First-principles data

Formula & Space group & System & Functional & Remark & Result \\
\hline
Nb7Mo & I4/mmm & - & HSEsol & - & computed band gap 0.00 eV \\
NiTe & R3m, No. 160 & - & MACE-MPA-0 (machine-learned potential) & - & lowest optical phonon at the zone centre (negative if imaginary) 84.58 cm⁻¹ \\
Sn3Se4Te2 & P-3m1 & - & LDA & - & volume 26.2 Å³/atom \\
K2SnBr4 & C2/m, No. 12 & - & rev-vdW-DF2 & doubtful: it relaxed to a cell whose proportions differ from the given one's by over 8% & electron effective mass 0.58 m_e \\
Fe4Al3 & I4/mmm & +4.5% uniaxial strain along [001] & HSE06 & - & magnetic moment 1.56 μB/atom \\
GaSeS & Pmna, No. 53 & - & r2SCAN & - & hole mass (harmonic mean over directions) 0.653 m_e \\
TaMo6 & R-3m, No. 166 & +2% biaxial strain in the (0001) plane & r2SCAN & - & lowest optical phonon at the zone centre (negative if imaginary) 156.4 cm⁻¹ \\
InB3Sb2As2 & Amm2 & - & HSE06 & without LO-TO splitting & highest zone-center phonon 635 cm-1 \\
Nb4VCrC2N4 & Cm & +1.5% biaxial strain in the (100) plane & PET-OMAD-S (machine-learned potential) & without LO-TO splitting & highest zone-center phonon 648 cm-1 \\
Mg3HgS2Te2 & P3m1 & - & HSE06 & - & computed band gap 1.30 eV \\
Ba3Ag2Cd2As4 & P-3m1 & - & r2SCAN & doubtful: so small a gap may close between the k-points & computed band gap 0.04 eV \\
Cs2ScAlTe4 & C2, No. 5 & +2% biaxial strain in the (001) plane & PBEsol & - & energy relative to the unstrained cell 2.198 meV/atom; mean in-plane stress, positive in tension 0.407 GPa \\